Computed values

formula & symmetry & system & theory & remark & result \\
\hline
α-cristobalite SiO₂(101) surface with 4.9 single silanol groups per nm² & - & band of the Si-O stretch of O bonded to Hf and Si (mixed with the antisymmetric Hf-O stretch of O bonded to Hf and Si; the lower in wavenumber of 2 such; one mode per cell) at the reacting site after the step Hf-O-H* + SiCl4 → Hf-O-SiCl3* + HCl (earlier: HfCl4 binds at O-H and loses Cl as HCl, then H2O replaces the grafted group's Cl with OH, releasing HCl (three times)), cell area 1.6 nm² & rev-vdW-DF2 & such values missed their lab check in r2SCAN+rVV10; the product may have lower forms & harmonic wavenumber 965 cm-1 \\
bare TiN(100) surface & - & reaction MoCl5 → MoCl5* (between the inhibitors) at a full inhibitor layer of methanethiol (bound by MeSH → CH3S* + ½ H2; 6.2 per nm²), less one molecule per cell,, 1.78 nm² supercell, gas pressure 10 Pa & transition-state theory on rev-vdW-DF2//r²SCAN+rVV10 & not checked against measurements; from a constrained structure, not a true saddle; its electronic state is in doubt; the adsorbed precursor is ionized, so this holds only at about one per cell; the top may be a constrained point on the way into the layer; with estimated vibrations & log10 of the rate constant of the reaction from the adsorbed state in s⁻¹ (400 °C) 10.6 \\
low-k organosilicate glass (SiCOH) with a 1:1 CH3:Si ratio (Si₂₂C₂₂O₃₃H₆₆ supercell) & - & reaction Si-CH3 + NH3 → Si-NH2 + CH4 of one molecule with one Si-CH3 bond, for one representative 1.84 Å Si–C bond, attacked Si coordinated by 3 O and 1 C, leaving C by 3 H and 1 Si, at 109°, 111° and 113° to the breaking bond & r²SCAN on r²SCAN+rVV10 geometries & the same calculation in r2SCAN+rVV10 missed its lab check on reaction energies; the glass is a bond-switching model & reaction energy (from the free gas and the empty glass, with the by-product removed to the gas, negative if favourable) -0.74 eV \\
gaseous HfCl3(NSi2H6) & - & name: trichloro(disilylamido)hafnium & binary-encounter-Bethe (BEB) theory on Hartree-Fock orbitals with an ωB97M-V threshold & not checked against measurements; Hartree-Fock's electronic state may differ from DFT's & total electron-impact ionization cross section at 12 eV 0.218 Å²; total electron-impact ionization cross section at 15 eV 2.05 Å²; total electron-impact ionization cross section at 20 eV 7.53 Å²; total electron-impact ionization cross section at 30 eV 14.9 Å²; total electron-impact ionization cross section at 50 eV 20.5 Å²; total electron-impact ionization cross section at 70 eV 21.6 Å² \\
P substituting for Al at the metastable form of the coincidence interface of IrAl(110) with O-terminated α-quartz SiO2(0001) & - & interfacial solute density of one atom per 1.27 nm², 10:6 surface cells in coincidence at 0°, SiO₂ side strained by 1.4% and -0.6% & RPBE & the same calculation in r2SCAN missed its lab check; an idealized interface, with no sites tried inside the SiO2; the partner has distorted; the clean interface may be only metastable; the conductor would break within itself first; the fracture surfaces are metastable; the bare oxygen-rich face may have a lower form & Rice-Wang change in the work of separation per solute atom (negative if embrittling) (solute on the IrAl fracture surface) -2.01 eV \\
gas-phase dissociative ionization e⁻ + GaMe3(AsH3) → GaMe3⁺ + AsH3 + 2 e⁻ & - & - & CCSD(T)//ωB97X-D3(BJ) & not checked against measurements & thermochemical threshold energy at 0 K 8.89 eV \\
CaIrSi3 & I4mm & r2SCAN structure & r²SCAN + spin-orbit coupling & - & mean Fermi velocity 6.10 ×10⁵ m/s \\
freestanding (100)-oriented antipolar Pbca ZrO₂ thin film with a thickness of 6 cation layers & - & orientation given for a 10.1 × 5.3 × 5.1 Å bulk cell, each surface carrying 2 adsorbed HF per 27 Å² & r²SCAN+rVV10 & not checked against measurements & mean bond length of F bound to 1 cation (at the surface) 1.94 Å; mean Bader charge of F bound to 1 cation (at the surface) -0.71 e; mean bond length of O bound to 4 cations (at the surface) 2.18 Å; mean Bader charge of O bound to 4 cations (at the surface) -1.34 e; mean bond length of OH bound to 2 cations (at the surface) 2.16 Å; mean Bader charge of OH bound to 2 cations (at the surface) -0.67 e \\
an O vacancy in amorphous In-Ga-Zn oxide (In:Ga:Zn = 3:1:1) & - & 168-atom sample no. 3, Fermi level at the conduction band minimum, against ½O2 & DD-PBE0 & a learned potential made the glass; not checked against measurements; the highest saddle's energy is only estimated & lowest formation energy plus long-range migration barrier (charge +2) 3.91 eV \\
gas-phase dissociation V(OMe)4⁺ → V(OMe)3⁺ + OCH3 & - & - & ωB97M-V//ωB97X-D3(BJ) & not checked against measurements & dissociation energy at 0 K 3.02 eV \\
Mo(PF₂)₂(PF₃)₂* dissociation into Mo(PF₂)₂(PF₃)* and PF₃* on Mo(110) & - & - & RPBE//rev-vdW-DF2 & only an estimate, as no saddle converged & activation barrier from the adsorbed reactant 0.75 eV \\
4H-SiC & P63mc & Mg on Si's site next to interstitial C, 4H polytype, charge -2, Cs symmetry, local vibrational mode: the highest of 3, mainly a stretch of C-C & DFT-r2SCAN & - & share of the mode's kinetic energy (on the defect's C) 0.49; share of the mode's kinetic energy (on a C 1.33 Å from the defect's C) 0.49; angle of the motion from the c axis (for the defect's C) 82 degrees \\
amorphous oxide with a metal composition of In:Ga:Zn = 5:1:6 & - & In atom (neighbours O at 2.05, 2.07, 2.14 and 2.53 Å; nearest metal Ga at 2.83 Å; 1.96 Å from the defect) with the most spin in its sphere at an O vacancy (charge +1; the missing O was bonded to 2 In and 1 Ga; nearest metals Ga at 1.6 Å, In at 2.0 Å, Zn at 3.2 Å, Zn at 3.3 Å and In at 3.3 Å) & DFT-r2SCAN & not checked against measurements; a learned potential made the glass; this method's Ga and In couplings were 30 to 70% too small in two measured radicals; the isotropic part lacks core polarization; this form is never the stable one in HSE06 & isotropic ¹¹⁵In hyperfine coupling 1386 MHz; principal ¹¹⁵In hyperfine value (smallest in size) 1297 MHz; principal ¹¹⁵In hyperfine value (middle in size) 1302 MHz; principal ¹¹⁵In hyperfine value (largest in size) 1560 MHz \\
gas-phase CF₃⁺ formation via e⁻ + Mg(CF₃)Cl → MgCl + CF₃⁺ + 2e⁻ & - & - & CCSD(T)//ωB97X-D3(BJ) & not checked against measurements & thermochemical threshold energy at 0 K 11.87 eV \\
clean rutile TiO₂(110) surface & - & reaction Ti* + CF3COOH(g) → Ti(CF3COO)* + H* (on O) at a top Ti atom (originally bonded to 5 O), 1.15 nm² surface cell & RPBE//r²SCAN+rVV10 & not checked against measurements; sensitive to the slab's thickness & reaction energy of the ligand's uptake -0.80 eV \\
wurtzite GaN & P63mc & O on N's site next to interstitial F, charge +1, spin 1/2, about C1 symmetry, nucleus: Ga with 4 N at 1.94 Å, 1.94 Å from the atom with the most spin & DD-PBE0 on HSE06 geometries & this charge is never the stable one & quadrupole coupling eQVzz/h of ⁶⁹Ga 15.2 MHz; net spin on the atom (in its Voronoi cell) -0.006 electrons \\